Computed values

formula, space group, system, theory, remark, substitution energy [eV]
PtAu2, #139, "Ni_{Pt} center, 1 of 9 replaced", BLYP, doubtful: it includes the strain energy of another functional's geometry, 0.29
Co3NiSi8, #123, "Mn_{Co} center (site 1 of 2), 1 of 12 replaced", MS-B86bl, doubtful: it includes the strain energy of another functional's geometry, 1.64
Pb4SnSTe4, Cm, "Sb substituting for Te (site 4 of 4), 1 in 12", r²SCAN+rVV10, -, 1.17
MgMnIn4S8, R3m, "Cl substituting for S (next to 3 In and 1 Mg), 1 in 16", SCAN+rVV10, not the ground state; doubtful: it includes the strain energy of another functional's geometry, 0.13
AgFeS2O8, #12, "Mn_{Fe} center, 1 of 4 replaced", r²SCAN+rVV10, not the ground state; doubtful: it includes the strain energy of another functional's geometry, -0.92
PrNi4Cd, #216, "Hg_{Cd} center, 1 of 4 replaced", SevenNet-l3i5 (machine-learned potential), -, 0.37
Ti4TaAl2C3, #160, "Cl_{C} center (site 3 of 3), 1 of 12 replaced", PBEsol, -, 1.08
post-titanite CaGe2O5, -, "Sn_{Ca} center, 1 of 4 replaced", HSE06, -, 5.89
Ir2Si, #62, "Ga_{Si} center, 1 of 8 replaced", PBEsol, -, 0.95
HfZr2Se3Te3, -, "As substituting for Te (site 3 of 3) in a sheet, 1 in 9", optB88-vdW, doubtful: it includes the strain energy of another functional's geometry, 0.77
Sr2TaN3, C2/c, "As substituting for N (site 1 of 4), 1 in 12", MACE-MPA-0 (machine-learned potential), -, 1.84
Fe3Ga, #223, "Cr_{Fe} center, 1 of 24 replaced", PBEsol, doubtful, 0.27
BaPd2P2, #67, "Ni_{Pd} center (4-fold site), 1 of 12 replaced", r²SCAN, -, 0.38
tetradymite-type Sb2SeTe2, -, "Be_{Sb} center, 1 of 14 replaced", r²SCAN+D4, doubtful, 0.36
LaAl3Si, #107, "Ga_{Al} center (5-fold site), 1 of 15 replaced", r²SCAN, -, -0.44
Ti3Mo3Al2, #155, "W_{Mo} center, 1 of 12 replaced", PBEsol, -, 0.27
Zn3Ga2Ge3N8, #35, "In_{Ga} center (site 1 of 2), 1 of 4 replaced", HSE06, doubtful: it includes the strain energy of another functional's geometry, 1.76
Mg3Cd3S2Se4, P3m1, "Cl substituting for S (next to 4 Mg), 1 in 8", r²SCAN, doubtful, 1.33
Cu2ZnSnS4, P-42c, "In substituting for Sn, 1 in 4", PBEsol, -, -0.27
MnPd14Cu, P4/mmm, "Pt substituting for Pd (site 4 of 5), 1 in 28", PBEsol, -, -0.17
LiB6C, #38, "Be_{Li} center, 1 of 8 replaced", HSE06, doubtful: it includes the strain energy of another functional's geometry, 2.66
PtTa2S6, #12, "Sb_{S} center (site 2 of 3), 1 of 18 replaced", HSE06+D3(BJ), -, 2.44
Zr2V3Al, #166, "Si_{Al} center, 1 of 4 replaced", AM05, doubtful: it includes the strain energy of another functional's geometry, -1.36
MgCd2S3, #156, "Bi_{S} center (site 1 of 6), 1 of 18 replaced", HSE06, doubtful: it includes the strain energy of another functional's geometry, 4.09